We ran r2SCAN+rVV10 on TlS2Cl4 (P1) and found that its E_form is -0.6 eV/atom.